Q: What does EAM (force field) give for the (001) facet of CuAg6Au5 (Immm, #71) (18.1 Å film)?
A: The surface energy is 1.09 J/m2.

Q: What does WC give for the (110) surface of SrSbO2Cl (P21/m) (10.5 Å film) (remark: doubtful: it includes the strain energy of another functional's geometry)?
A: The surface energy is 0.47 J/m2.

Task: estimate the optB86b-vdW result for the (100) facet of NiLaSiN (P4/nmm, #129) (7.6 Å film) (remark: doubtful: it includes the strain energy of another functional's geometry).
Answer: surface energy 1.75 J/m2

Q: What does r²SCAN give for the (010) facet of Cd2Pb2S3Te (Cm, #8) (10.2 Å film) (remark: doubtful: the cells may differ in a second way, such as a distortion that only some of them made, so their differences needn't come from the stated change)?
A: The surface energy is 0.34 J/m2.

Q: What does HSEsol give for the (100) facet of NiFe2W (I-4m2, #119) (7.2 Å film) (remark: doubtful: it includes the strain energy of another functional's geometry)?
A: The surface energy is 2.72 J/m2.

Q: What does DFT-LDA give for the (100) facet of In6PSb5 (C2, #5) (6.8 Å film) (remark: doubtful: it includes the strain energy of another functional's geometry)?
A: The surface energy is 0.59 J/m2.

Q: What does SevenNet-l3i5 (machine-learned potential) give for the (11-20) facet of FeCuSb (R3m, #160) (6.1 Å film) (remark: doubtful: the cells may differ in a second way, such as a distortion that only some of them made, so their differences needn't come from the stated change)?
A: The surface energy is 0.65 J/m2.

Task: estimate the HISS result for the (010) facet of AlInS2 (Ima2, #46) (4.5 Å film) (remark: doubtful: it includes the strain energy of another functional's geometry).
Answer: surface energy 0.50 J/m2

Task: estimate the GGA-PBEsol result for the (11-20) surface of δ-Pd2Al3 (P-3m1) (4.2 Å film).
Answer: surface energy 1.53 J/m2

Q: What does GGA-PBEsol give for the (11-20) surface of ScSH (P-6m2) (8.7 Å film)?
A: The surface energy is 1.41 J/m2.

Task: estimate the r²SCAN result for the (001) facet of NiSe (P42/mnm, #136) (10.7 Å film).
Answer: surface energy 0.81 J/m2

Q: What does r²SCAN give for the (100) facet of NiZr4S8 (C2/m, #12) (4.2 Å film)?
A: The surface energy is 1.09 J/m2.